DFT results

With PBEsol on HSE06 geometries, we obtain for a Re-on-Al substitution (Re_Al) in alpha-Al₂O₃ (R3̄c) (charge -1, spin 1/2, about C1 symmetry, nucleus: Al with 6 O at 1.81 to 1.98 Å, 3.47 Å from the atom with the most spin) a ²⁷Al quadrupolar coupling constant of -4.04 MHz and a spin density integrated over the atom's Voronoi cell of 0.004 electrons. With r²SCAN on HSE06 geometries, we obtain for a complex of a Sc-on-Al substitution and an Al vacancy defect (Sc_Al–Vac_Al) in w-AlN (charge -1, spin 1, about Cs symmetry, nucleus: Al with 4 N at 1.87 to 1.89 Å, 1.87 Å from the atom with the most spin, mean of 2 alike) a ²⁷Al quadrupolar coupling constant of 2.94 MHz and a spin density integrated over the atom's Voronoi cell of -0.003 electrons.